DFT results

Compound & Case & Theory & Remark & Result \\
\hline
clean α-Al2O3(0001) & surface O atom (bonded to 5 Al; 2.2 Å below the adsorbate-free surface's top heavy atom; one of 2 alike) beside reacted CF3COOH (split into C2F3O2 (on Al) and H (on O)), 0.73 nm⁻² coverage & r2SCAN+rVV10 & other products may be lower & shortest O–Al bond length 1.88 Å; longest O–Al bond length 2.09 Å \\
amorphous-phase InGaZnO4 & Ga atom (bonded to 5 O and 1 H; to 5 O without the defect; 1.95 Å from the defect) at an O vacancy holding one H (charge -1; as H on metal; the missing O was bonded to 2 Ga and 2 Zn; nearest metals Zn at 2.0 Å, Ga at 2.0 Å, Zn at 2.0 Å, Ga at 2.4 Å and Zn at 3.3 Å) & LAK on r2SCAN geometries & such values missed their lab check; a learned potential made the glass; metals trap two of the electrons, and in HSE06 such forms are almost never as stable as charge +1 & ⁷¹Ga quadrupole coupling constant (C_Q) -18.7 MHz \\
gaseous Fe(CO)(NO)2 & name: carbonyldinitrosyliron & ωB97M-V//ωB97X-D3(BJ) & spin-contaminated & ΔE for cation relaxation from the neutral equilibrium structure -0.46 eV; ΔE_relax (anion, neutral geometry → anion geometry) -0.47 eV \\
(0001) surface of β-Si3N4 with NH2 and NH coverages of 6.0 and 6.0 nm⁻² & Al atom (in CH3AlCl; bonded to C and Cl, and to 3 N of the surface) of the adsorbed product of the step N-H* + AlMe2Cl → N-AlMeCl* + CH4, 0.67 nm⁻² coverage & r2SCAN on r2SCAN+rVV10 geometries & the product may have lower forms & ground-state QTAIM charge of Al 2.38 e; Bader charge of Al with the core hole (hole charge included) 2.52 e; screening electrons gained by the adsorbate with the core hole (Bader count, which overstates charge transfer) 0.47 \\
the reaction SiH(CH3)3* → SiH(CH3)2* + CH3* on Ir(111) & - & r2SCAN+rVV10//rev-vdW-DF2 & not checked against measurements & energy of reaction with all species adsorbed separately -1.01 eV \\
atomic chlorine on the bare Cu(110) surface & adsorbate density 0.93 nm^-2 & vdW-DF2 & - & shortest bond length between an Cl atom of the adsorbate and an Cu atom of the surface 2.34 Å \\
(Zn, Si)-codoped w-AlN with Zn on 4.17% and Si on 4.17% of cation sites & cell relaxed to zero stress, single Al44Zn2Si2N48 SQS, lowest-energy polarization inversion path found with no imposed uniformity, 48 f.u. & r2SCAN & not checked against measurements & polarization reversal barrier 88.6 meV per formula unit \\
a-Si3N4 (4.3 NH2/nm², 4.3 NH/nm²) vs. a-SiO2 (4.1 OH/nm²) & initial uptake of HfI4 with no inhibitor, precursor pressure of 10 Pa & transition-state theory on r2SCAN+rVV10 (no better than guessing on published processes) & this method missed its lab check on sticking probabilities; first steps on ideal surfaces, not a film's selectivity; one patch of a glass that a learned potential made; the reference surface relaxed to a lower form; the slab has a lower form; this approach missed its lab check on selectivity; uptake on Si3N4 may be too high & log10(R_Si3N4/R_SiO2) for uptake at 150 °C 0.0; log10(R_Si3N4/R_SiO2) for uptake at 250 °C 0.0; log10(R_Si3N4/R_SiO2) for uptake at 350 °C 0.0 \\
the gas-phase reaction [GaH2(SH)]2 → 2 GaH2(SH) & - & a collision-limit estimate on ωB97M(2)//PBE0-D3(BJ) & not checked against measurements & maximum possible log10 k∞ at 200 °C, k∞ in s⁻¹ 5.4; maximum possible log10 k∞ at 300 °C, k∞ in s⁻¹ 7.7; maximum possible log10 k∞ at 400 °C, k∞ in s⁻¹ 9.3 \\
Se-substituted GaAs (F-43m, 3.7% Se occupancy on the As site, 8.1×10²⁰ cm⁻³) & neutral dopants arranged periodically, fixed undoped r2SCAN cell, without spin-orbit interaction & TASK on r2SCAN geometries & the same calculation in HSE06 missed its lab check & BM shift (undoped host, RBA, same electron density n) 0.763 eV; optical mass for the same number of electrons added to the frozen bands of the undoped host 0.214 m₀; unscreened ħω_p (undoped host, rigid bands, same electron concentration) 2.29 eV \\
otherwise H-covered 4H-SiC(000-1) & reaction NH2* → NH* + H* (decomposition of an adsorbed fragment; the group's H moves to a surface C atom that is two bonds from its site) at two neighbouring top atoms (C-NH2 and bare C), 0.98 nm² cell & HSE06-D3(BJ)//r2SCAN+rVV10 & r2SCAN+rVV10 missed its lab check on barriers & activation barrier 1.28 eV; energy barrier of the reverse step 1.63 eV \\
slab model of the monoclinic HfO2 (-101) surface (P21/c, free-standing, 6 cation layers) & uncovered surfaces & HSE06 on r2SCAN+rVV10 geometries & not checked against measurements; the k-mesh can miss a band edge & two-surface average ionization energy (IE) 7.49 eV; EA (average of both surfaces) 1.55 eV; calculated band gap (counting any surface states) 5.94 eV \\
an adlayer of atomic O on Si-terminated PtSi(011) (axes b < a < c) & 1.58 nm² cell & r2SCAN+rVV10//rev-vdW-DF2 & not checked against measurements; the surface itself rearranges & average formation energy per adsorbed species at 5.1 per square nanometre, relative to O2 in the gas phase -3.16 eV \\
cubic diamond (C) & Mg substitutional, q = +1, S = 3/2, without phonon–carrier scattering, n_def = 1×10²⁰ cm⁻³ & PBEsol (partly with r2SCAN force constants) + T-matrix and Boltzmann transport & the same calculation in r2SCAN missed its lab check on dopants that give free carriers; leaves out scattering by the defect's spin or reorientation; from a small supercell, whose images affect the defect strongly & mean phonon-defect scattering rate τ⁻¹ at 4 THz from the force-constant perturbation VK alone 1.1 ns⁻¹; mean phonon-defect scattering rate τ⁻¹ at 6 THz from the force-constant perturbation VK alone 13 ns⁻¹; mean phonon-defect scattering rate τ⁻¹ at 8 THz from the force-constant perturbation VK alone 390 ns⁻¹; mean phonon-defect scattering rate τ⁻¹ at 12 THz from the force-constant perturbation VK alone 72 ns⁻¹; mean phonon-defect scattering rate τ⁻¹ at 16 THz from the force-constant perturbation VK alone 130 ns⁻¹; mean phonon-defect scattering rate τ⁻¹ at 24 THz from the force-constant perturbation VK alone 100 ns⁻¹ \\
decomposition of adsorbed CHC(O)CCHCHC to adsorbed CCHCHCCO and adsorbed CH on the Rh(211) surface & - & rev-vdW-DF2 & - & carbon–carbon distance in the transition structure (bond being broken) 1.90 Å; imaginary frequency of the transition state (magnitude, rigid slab) 451 cm-1; net QTAIM charge on the adsorbate in the transition state -0.96 e; E_ZPE(TS) − E_ZPE(IS) -0.09 eV \\
O3 on fluorinated m-ZrO2(-111), surface F density 18.0 × 10¹⁴ cm⁻² & non-dissociative adsorption, θ = 0.75 nm⁻² & r2SCAN+rVV10 & not checked against measurements; the surface is metastable, as it has a lower form & E_slab+ads − E_slab − E_ads,free -0.52 eV \\
rutile-based superlattice of TiO2 and SiO2 layered parallel to the (110) plane & 1 and 1 cation planes in turn, stress-free, space group Pmm2 & LDA & not checked against measurements & calculated band gap 1.40 eV \\
CoO(EtCp) adsorbed on Co(0001) & - & r2SCAN+rVV10//rev-vdW-DF2 & the same calculation in rev-vdW-DF2 missed its lab check & energy of formation from Co(s), CH4(g), H2O(g) and H2(g) 6.43 eV \\
CH3CH2CH2CH3 adsorbed on Si-terminated CoSi2(111) & - & optB88-vdW//rev-vdW-DF2 & the same calculation in rev-vdW-DF2 missed its lab check & chemisorption or physisorption energy (negative if bound) -0.46 eV; formation energy (reference species: CH4(g), H2(g)) 1.50 eV \\
interstitial O solute atom at the Σ27 asymmetric grain boundary of bcc W, (1 -4 1)/(-11 -4 5), 35.4° & site 12 of 88, sorted from most to least stable with an ML potential, 0.78 solute atoms nm⁻² & r2SCAN & - & min. O-W interatomic distance, d_min 2.06 Å; Bader charge of the O solute -1.28 e; Voronoi cell volume of the O solute 11.2 Å³ \\
bare RuAl(110) & surface Ru atom (bonded to 6 Al and 4 Ru, and to O and Ru of the adsorbate; 0.1 Å below the adsorbate-free surface's top heavy atom; one of 2 alike) beside reacted RuO4 (split into O2Ru (on Al and Ru) and 2 × O (on Al and Ru)), coverage 1.00 per nm² & RPBE ΔSCF on r2SCAN+rVV10 geometries & its lab check passed, but had no case like this; other products may be lower & Ru 3d5/2 core-level shift with respect to the substrate line 0.32 eV \\
gaseous AlMe2(tBu) & name: (tert-butyl)dimethylaluminium & binary-encounter-Bethe (BEB) theory on Hartree-Fock orbitals with an ωB97M-V threshold & not checked against measurements & electron-impact TICS at 70 eV 20.0 Å²; electron-impact TICS at 100 eV 19.3 Å²; electron-impact TICS at 200 eV 15.0 Å²; electron-impact TICS at 500 eV 8.63 Å²; electron-impact TICS at 1000 eV 5.19 Å² \\
the aqueous cleavage of the Si-O bond of SiH2(OSiH3)-OSiH3 (a cluster model of hydrogen silsesquioxane) by HF with H3O⁺ & 3 further explicit waters, etchant at 1 mol/L, its parts already together, associative path & ωB97M-V/SMD//B3LYP-D4 & this method missed its lab check & electronic energy of the pre-reaction complex with respect to the separated reactants -25.6 kJ/mol; ΔEel(separated reactants → TS1, Si–F formation + 2 H transfers) -2.3 kJ/mol; first-intermediate (adduct) electronic energy relative to the free reactants -14.2 kJ/mol; electronic energy change from the isolated reactants to transition state 2 (2 transfers of hydrogen) -13.0 kJ/mol; electronic energy of the second intermediate (adduct) relative to the isolated reactants -34.6 kJ/mol; electronic energy of the third transition state relative to the separated reactants (Si-O breaks and 3 H transfers) -0.6 kJ/mol \\
gas-phase abstraction reaction of GeH4 with OH to give GeH3 and H2O & - & PBE0-D3(BJ)//ωB97X-D3(BJ) & - & molar reaction enthalpy ΔrH at T = 298 K -133.4 kJ/mol \\